compound & symmetry & system & theory & result \\
\hline
Cs₂NbI₆ & Fm3̄m, #225 & (110)-plane biaxial strain: -2.4% & PBEsol+DMFT & largest lasting moment of a d shell in the paramagnet 0.993 μB; largest instantaneous moment of a d shell 1.756 μB \\
Cr₂Se₃ & P3̄1c, #163 & (0001)-plane biaxial strain: +3% & PBEsol+DMFT & largest lasting moment of a d shell in the paramagnet 3.300 μB; largest instantaneous moment of a d shell 3.525 μB \\
RuCoSi & P4/nmm, #129 & (001)-plane biaxial strain: +1.5% & PBEsol+DMFT & largest lasting moment of a d shell in the paramagnet 0.305 μB; largest instantaneous moment of a d shell 1.506 μB; mass enhancement of the quasiparticles 1.458 \\
MgMn₃SeSTe₂ & Cm, #8 & constrained to the MgCd₃SeSTe₂ lattice & PBEsol+DMFT & largest lasting moment of a d shell in the paramagnet 4.849 μB; largest instantaneous moment of a d shell 4.864 μB \\
La₂PdHgSb₂O₂ & P4̄m2, #115 & - & PBEsol+DMFT & largest lasting moment of a d shell in the paramagnet 0.020 μB; largest instantaneous moment of a d shell 0.653 μB; mass enhancement of the quasiparticles 1.013 \\
CoNi5 & C2/m & -2% biaxial strain in the (001) plane & PBEsol+DMFT & largest lasting moment of a d shell in the paramagnet 1.201 μB; largest instantaneous moment of a d shell 1.722 μB; mass enhancement of the quasiparticles 2.362 \\
CaPbCu₄O₆ & Pmm2, #25 & - & PBEsol+DMFT & largest lasting moment of a d shell in the paramagnet 0.821 μB; largest instantaneous moment of a d shell 0.936 μB \\
Ba3Ti2O3S4 & P63 & - & PBEsol+DMFT & largest lasting moment of a d shell in the paramagnet 0.045 μB; largest instantaneous moment of a d shell 1.409 μB \\
Ti₂Cu₃Ga & Cmmm, #65 & - & PBEsol+DMFT & largest lasting moment of a d shell in the paramagnet 0.457 μB; largest instantaneous moment of a d shell 1.709 μB; mass enhancement of the quasiparticles 1.317 \\
Co₂NiSi₂ & P3m1, #156 & - & PBEsol+DMFT & largest lasting moment of a d shell in the paramagnet 1.255 μB; largest instantaneous moment of a d shell 1.707 μB; mass enhancement of the quasiparticles 2.741 \\
Sc₂Rh₆B & Fm3̄m, #225 & - & PBEsol+DMFT & largest lasting moment of a d shell in the paramagnet 0.076 μB; largest instantaneous moment of a d shell 1.237 μB; mass enhancement of the quasiparticles 1.137 \\
Ca4Mn3Zn & Pmm2 & - & PBEsol+DMFT & largest lasting moment of a d shell in the paramagnet 3.824 μB; largest instantaneous moment of a d shell 3.870 μB \\
FeCu₄Ni₄ & I4/mmm, #139 & - & PBEsol+DMFT & largest lasting moment of a d shell in the paramagnet 2.526 μB; largest instantaneous moment of a d shell 2.716 μB \\
MnMgGe & I4mm, #107 & - & PBEsol+DMFT & largest lasting moment of a d shell in the paramagnet 2.781 μB; largest instantaneous moment of a d shell 3.095 μB \\
CsVAs2S7 & C2 & - & PBEsol+DMFT & largest lasting moment of a d shell in the paramagnet 1.941 μB; largest instantaneous moment of a d shell 2.332 μB \\
MoMnIrGe & F4̄3m, #216 & -2% uniaxial deformation along [001] & PBEsol+DMFT & largest lasting moment of a d shell in the paramagnet 2.728 μB; largest instantaneous moment of a d shell 3.055 μB \\